## adsorbed H atom on the Si-terminated (10$\bar{1}$2) surface of TaSi$_2$ carrying 7.9 preadsorbed Si per nm², surface cell area 1.53 nm²
rev-vdW-DF2 results
nearest surface Si distance from adsorbate H: 1.69 Å
nearest surface Ta distance from adsorbate H: 1.97 Å